Q: What does r2SCAN on HSE06 geometries give for Ca on Al's site next to Ge on Al's site in α-Al2O3 [R-3c] (charge +2, spin 1, about C1 symmetry, nucleus: O with 4 Al at 1.87 to 2.19 Å and 1 O at 2.14 Å, with the most spin) (remark: in a test radical the isotropic part was over 25% off the all-electron value)?
A: The ¹⁷O A_iso is -39.2 MHz and the A_dip(¹⁷O) (A∥ = A_iso + 2A_dip) is -39.2 MHz.

Task: estimate the DD-PBE0 on HSE06 geometries result for Hg on the Zr site in monoclinic zirconia (charge -1, spin 1/2, about C1 symmetry, nucleus: O with 3 Zr at 2.15 to 2.24 Å and 1 Hg at 2.32 Å, 2.66 Å from the atom with the most spin) (remark: this charge is never the stable one).
Answer: ¹⁷O A_iso -21.3 MHz, A_dip(¹⁷O) (A∥ = A_iso + 2A_dip) -17.0 MHz, CQ(¹⁷O) -2.58 MHz and Voronoi atomic spin population ρ 0.102 electrons